DFT results

Calculations on the surface reaction Ta(CH$_3$)$_3$Cl$_2$_ads → Ta(CH$_3$)$_2$Cl$_2$_ads + CH$_3$_ads on TaSi$_2$(10$\bar{1}$2), Si termination with rev-vdW-DF2 (remark: this method puts whole depositions too far uphill; the surface itself rearranges) yield a reaction energy at infinite separation of the adsorbed species of -0.87 eV.

With rev-vdW-DF2, we obtain for the cleavage of adsorbed Ta(CH$_3$)$_2$NCl$_2$ into adsorbed Ta(CH$_3$)$_2$Cl$_2$ and one N adatom on the N-terminated (10$\bar{1}$1) face of epsilon-TaN (remark: this method puts whole depositions too far uphill) a reaction energy at infinite separation of the adsorbed species of 0.37 eV.

Calculations on the reaction Hf(NMe2)4 → Hf(NMe2)3* + NMe2* (Hf(NMe2)4 = tetrakis(dimethylamido)hafnium) on bare W(110) (1.13 nm² cell) with r2SCAN+rVV10 (remark: not checked against measurements) yield a ΔE, separated reactants → adsorbed products of -4.24 eV.

Calculations on the MoO(OH)* fragmentation step giving MoO* + OH* on an Mo(111) slab with rev-vdW-DF2 (remark: this method puts whole depositions too far uphill) yield a reaction energy at infinite separation of the adsorbed species of 0.38 eV.

With rev-vdW-DF2, we obtain for the bond scission of adsorbed CCHCH$_2$CCCH$_2$CH$_2$CHO that gives CCHCH$_2$CCCH$_2$CH$_2$CO* and H* on ruthenium (0001) (remark: not checked against measurements) a reaction energy at infinite separation of the adsorbed species of -0.48 eV.

Calculations on HCOOH(ads) → COOH(ads) + H(ads) on Rh(111) at a Cl precoverage of 6.0 nm⁻² (slab area 1.01 × 10⁻¹⁴ cm² per cell) with rev-vdW-DF2 (remark: not checked against measurements) yield a reaction energy at infinite separation of the adsorbed species of -0.29 eV.

Calculations on bond scission in Mo(NH$_2$)(CO)* to give Mo(NH$_2$)* and CO* on a β-Mo$_2$N(001) slab terminated by Mo and N atoms with rev-vdW-DF2 (remark: this method puts whole depositions too far uphill) yield a reaction energy at infinite separation of the adsorbed species of 0.35 eV.

With RPBE//rev-vdW-DF2, we obtain for the reaction AlH(N(CH3)3)* → Al(N(CH3)3)* + H* on Al-terminated RuAl(100) (remark: this method puts whole depositions too far uphill) a reaction energy at infinite separation of the adsorbed species of 0.17 eV.

Calculations on the reaction Si-C + H2O → Si-OH + H-C of one molecule with one Si-C bond in amorphous SiC:H dielectric whose H atomic fraction is 42% (represented by Si$_{40}$C$_{44}$H$_{60}$) (for one 1.92 Å bond picked to give a low-energy transition state, where C bonded to 4 Si (at 82°, 110° and 130° to the bond) is displaced from Si bonded to 1 H and 3 C) with r2SCAN on r2SCAN+rVV10 geometries (remark: the same calculation in r2SCAN+rVV10 missed its lab check on reaction energies; the glass is a bond-switching model) yield an E(product) − E(empty glass) − E(free molecule) of -0.93 eV.

Calculations on the bond scission of adsorbed IrO$_3$ that gives IrO$_2$* and O* on iridium (111) with rev-vdW-DF2 (remark: this method puts whole depositions too far uphill) yield a reaction energy at infinite separation of the adsorbed species of -0.89 eV.

With rev-vdW-DF2, we obtain for the dissociation of adsorbed AlH$_2$(Me-amd) into adsorbed AlH$_2$ and adsorbed Me-amd on Al/Co-terminated CoAl(110) (Me-amd: N,N'-dimethylacetamidinate) (remark: this method puts whole depositions too far uphill) a reaction energy at infinite separation of the adsorbed species of 0.75 eV.

Calculations on the surface reaction CH$_2$CH_ads → CH$_2$_ads + CH_ads on Al$_3$Ti(110), Al termination with optB88-vdW//rev-vdW-DF2 (remark: not checked against measurements) yield a reaction energy at infinite separation of the adsorbed species of -0.18 eV.

Calculations on the reaction Al-O + H2O → Al-OH + H-O of one molecule with one Al-O bond in Al$_2$SiO$_5$ glass (reaction at one typical 1.87 Å bond, where the attacked Al has 5 O ligands and the departing O binds 4 Al at 84°, 123° and 138° to that bond) with rev-vdW-DF2 on r2SCAN+rVV10 geometries (remark: the same calculation in r2SCAN+rVV10 missed its lab check on reaction energies; a learned potential made the glass; other bonds change too; the search is unsure in glasses with a metal) yield an E(product) − E(empty glass) − E(free molecule) of 0.77 eV.

Calculations on the reaction Al(N(CH3)2)(iPr-amd)* → Al(N(CH3)2)* + iPr-amd* on Al-terminated θ-CuAl2(001) (iPr-amd: N,N'-diisopropylacetamidinate) with optB88-vdW//rev-vdW-DF2 (remark: this method puts whole depositions too far uphill) yield a reaction energy at infinite separation of the adsorbed species of 0.20 eV.

With rev-vdW-DF2//r2SCAN+rVV10, we obtain for the reaction SiH3Cl → SiH3* + Cl* on amorphous Al2O3 with 7.2 OH per nm² (1.11 nm² cell) (remark: not checked against measurements; a product has no bond to the surface, and might desorb; one patch of a glass that a learned potential made; the slab has a lower form) a reaction energy to the adsorbed products relative to the separated reactants (annealed surface) of -0.94 eV.

Calculations on the dissociation step *cyclo[CH(SiH$_2$)CHCHCHCH] → *C5H5 + *SiH$_2$ on TiSi(210) (Si-terminated, axes b < c < a) with optB88-vdW//rev-vdW-DF2 (remark: not checked against measurements) yield a reaction energy at infinite separation of the adsorbed species of -0.55 eV.